First-principles data

GaNi3Mn2 [Cmmm, #65]; r2SCAN; ρ_calc 8.07 g/cm³; decomposition energy ΔE_d (compound minus competing phases) 31 meV/atom; cohesive energy of the solid 4.20 eV per atom; density of states at the Fermi level 0.34 per eV per atom
MgCrC2O6 [P-1, #2]; HSE06+D3; total magnetic moment per atom 0.0 μ_B/atom
Y3NTe3 [Imm2, #44]; HSE06; computed energy band gap 1.7 eV
Pt3AgO [Pmmm]; r2SCAN; atomic volume 15 Å^3/atom
Pb2AsI [R-3m]; r2SCAN+rVV10; shear modulus μ 21 GPa; Young's modulus (Y) 54 GPa
Hf3Zn2 [I4/mmm]; r2SCAN; ρ_calc 11.78 g/cm³; decomposition energy ΔE_d (compound minus competing phases) 1 meV/atom; cohesive energy of the solid 4.62 eV per atom; density of states at the Fermi level 0.49 per eV per atom
PtGeF8 [C2/c], no spin; r2SCAN+rVV10; atomic volume 12 Å^3/atom
Cl2O5F2 [P212121, #19]; r2SCAN+rVV10; total magnetic moment per atom 0.0 μ_B/atom
Ti2Hf2MgK3Te10 [P-1, #2]; r2SCAN; ρ_calc 5.04 g/cm³; decomposition energy ΔE_d (compound minus competing phases) 16 meV/atom; cohesive energy of the solid 3.77 eV per atom
ordered Ga0.5Al0.5OHF2 [Imma, #74]; GW (G₀W₀@r2SCAN); computed energy band gap 9.5 eV
Ni7Co [Fm-3m, #225]; r2SCAN; B_0 217 GPa
Mg2CdBi2 [P2/m]; r2SCAN+rVV10; ΔH_f -0.2 eV per atom